Computed values

BaNi2N4 (space group Cmmm) was studied in r²SCAN, where its electron occupation of the 5p subshell per barium atom equals 6.0, its occupied Ba 5p band center relative to the Fermi level equals -14.32 eV, its electron occupation of the 3d subshell per nickel atom equals 8.6, its occupied Ni 3d band center relative to the Fermi level equals -2.23 eV, its electron occupation of the 2p subshell per nitrogen atom equals 3.3 and its occupied N 2p band center relative to the Fermi level equals -7.23 eV.

Within r²SCAN, La4O4Se2S (space group Amm2) is found to have an electron occupation of the 4p subshell per selenium atom of 4.3, a mean energy of the filled selenium 4p states measured from the valence band edge of -2.08 eV, an electron occupation of the 3p subshell per sulfur atom of 4.8 and a mean energy of the filled sulfur 3p states measured from the valence band edge of -1.46 eV.